Calculated properties

1. ordered In₀.₅Al₀.₅P (P4̄m2, No. 115), -0.5% uniaxial strain along [110]: DFT (PBE) energy difference ΔE with respect to the unstrained lattice 0.145 meV per atom, axial stress under uniaxial loading (tensile positive) -0.346 GPa